Calculated properties

[r2SCAN+rVV10] Si (001) (2×1 phase, H-capped elsewhere), gain peak (mostly the symmetric B-H stretch of BH2 bonded to two Si) in the infrared difference spectrum (after less before, reacting groups only, field normal to the surface, 20 cm-1 line width) of the step B2H6(g) → BH3* + BH3(g) (at the two atoms of one dimer (bare Si and bare Si)), lateral cell size 2.4 nm² (remark: not checked against measurements; this method's intensities are noisy on Si and Ge, and weak ones by twofold or more; the product may have lower forms): IR intensity gain per cell, expressed as a single line of equal peak height = 29 km/mol